rev-vdW-DF2//r2SCAN+rVV10 gives a full inhibitor layer of (dimethylamino)trimethylsilane (bound by SiMe3(NMe2) + H* → SiC3H9* + C2H7N) on hydroxylated monoclinic HfO2(-111) surface with 2.3 terminal and 2.3 bridging OH groups per nm² (grafting density 3.1 molecules/nm², 1.31 nm² simulation cell) (remark: r2SCAN+rVV10 missed its lab check on layers' densities and losses) a mean per-molecule reaction energy (ΔE) of -0.85 eV. RPBE//r2SCAN+rVV10 gives a full inhibitor layer of benzaldehyde (bound by benzaldehyde → benzaldehyde*) on clean (100)-oriented TiN surface (grafting density 2.2 molecules/nm², 1.78 nm² simulation cell) (remark: r2SCAN+rVV10 missed its lab check on layers' densities and losses; some of the full layer's molecules are radicals) a mean per-molecule reaction energy (ΔE) of 0.07 eV. RPBE//r2SCAN+rVV10 predicts that a full inhibitor layer of (tert-butyl)(dimethylamino)dimethylsilane (bound by SiMe2(tBu)(NMe2) → SiC8H20N* + ½ H2) on bare (110) face of tungsten (grafting density 2.0 molecules/nm², 1.48 nm² simulation cell) (remark: r2SCAN+rVV10 missed its lab check on layers' densities and losses; its electronic state is in doubt) has a mean per-molecule reaction energy (ΔE) of 1.06 eV. rev-vdW-DF2//r2SCAN+rVV10 predicts that a full inhibitor layer of (dimethylamino)dimethyl(3,3,3-trifluoropropyl)silane (bound by SiMe2(C2H4CF3)(NMe2) → SiC7H15NF3* + ½ H2) on bare (110) face of molybdenum (grafting density 2.0 molecules/nm², 1.54 nm² simulation cell) (remark: r2SCAN+rVV10 missed its lab check on layers' densities and losses) has a mean per-molecule reaction energy (ΔE) of -1.28 eV.